Computed values

KNa<sub>2</sub>YCl<sub>6</sub> (R3), -3% biaxial strain parallel to (0001) by MN12-SX → calculated minimum direct energy gap 6.307 eV
ZnHfNbC (P2/m) by GGA-PBEsol → bulk elastic modulus 150 GPa
Rb2O8IBr (I-4m2) by GGA-PBEsol → lowest optical-branch frequency at the BZ center (negative for an imaginary mode) -68.64 cm-1, one-third of the trace of the high-frequency dielectric tensor 2.581, direction-averaged n(0) 1.606, birefringence Δn (n<sub>e</sub> − n<sub>o</sub>) -0.027
SnC<sub>9</sub>Si<sub>2</sub> (P-4m2), +1.2% uniaxial deformation along [110] by GGA-PBEsol → calculated VBM–CBM gap 0.00 eV